Q: What does GGA-PBE give for cubic BaCl2 in Fm-3m (+1.5% uniaxial strain along [001], other dimensions held)?
A: The harmonic average of the effective mass of holes over crystal directions is 1.272 m_e, the strain energy per atom is 1.010 meV per atom and the σ (uniaxial, tension positive) is 0.742 GPa.

Q: What does GGA-PBE give for tetragonal SrPbTi$_2$O$_6$ in I-42m, tetragonal (+0.5% biaxial strain in the (001) plane) (remark: doubtful)?
A: The harmonic average of the effective mass of holes over crystal directions is 1.093 m_e.

Q: What does GGA-PBEsol give for Pb2ZrTiO6 in Amm2 (+2% uniaxial strain along [100], other dimensions held)?
A: The harmonic average of the effective mass of holes over crystal directions is 0.558 m_e, the strain energy per atom is 3.594 meV per atom and the σ (uniaxial, tension positive) is 4.345 GPa.

Q: What does GLLB-SC give for monoclinic YInGa$_4$Al$_2$N$_8$ in Pm, monoclinic (+1.2% uniaxial strain along [100])?
A: The harmonic average of the effective mass of holes over crystal directions is 0.900 m_e.

Task: estimate the r²SCAN result for monoclinic LaLuTaNbO$_8$ in P2, monoclinic (-2% biaxial strain in the (010) plane).
Answer: harmonic average of the effective mass of holes over crystal directions 2.052 m_e, strain energy per atom 11.27 meV per atom and mean in-plane normal stress in the tension-positive convention -6.866 GPa

Q: What does GLLB-SC give for monoclinic Ge$_4$S$_2$SeTe in Pm, monoclinic?
A: The harmonic average of the effective mass of holes over crystal directions is 0.247 m_e.

Q: What does LDA give for tetragonal YNbO$_4$ in P-4m2, tetragonal?
A: The harmonic average of the effective mass of holes over crystal directions is 1.303 m_e.

Q: What does GGA-PBE give for monoclinic GeSiO$_4$ in P2$_1$, monoclinic (+0.75% shear strain between [001] and [010]) (remark: doubtful)?
A: The harmonic average of the effective mass of holes over crystal directions is 2.857 m_e.